DFT results

Within MACE-MPA-0+D3(BJ) (machine-learned potential), Zn substituting for Hf in 1T-HfS2 in P-3m1 (1 in 9) is found to have a substitution energy of 4.93 eV.

Ta substituting for W in NaO8Rb3W2 in P-3m1 (1 in every 6 substituted) was studied in PBEsol (remark: doubtful: two programs disagree under PBEsol), where its substitution energy equals 1.42 eV.